Simulation summary

According to r²SCAN+rVV10, amorphous Mg35Si30B27Al8 oxynitride with 20% N (remark: a learned potential made the glass) has an average nearest-neighbor bond length of 1.785 angstrom and a ΔE_form of -2.48 eV atom⁻¹.
At the r²SCAN+rVV10 level, a-Si₀.₅₉B₀.₂₇Mg₀.₁₄O₁.₅₇₄N₀.₁ (remark: a learned potential made the glass) shows an average nearest-neighbor bond length of 1.647 angstrom and a ΔE_form of -2.71 eV atom⁻¹.